Formula  Symmetry  Case  Functional  Remark  Result
FeCoSn<sub>4</sub>  I422, #97  -  WC  -  density of states within about 0.4 eV of the Fermi energy 0.771 states/eV per atom; spin polarization around the Fermi energy -30.35 %; maximum local spin moment 1.203 μ_B
WPdPt  Cmcm  on the lattice of WPdNi  PBEsol  -  computed energy band gap 0.0 eV
Li2InGaO4  I-4  at 3 GPa  PET-OMat-S+D3(BJ) (machine-learned potential)  without LO-TO splitting  maximum zone-center phonon frequency (no LO-TO splitting) 639 cm-1
Pd<sub>4</sub>Si<sub>3</sub>Ge  Pm, #6  -  PBEsol  -  mean atomic volume 15 Å3/atom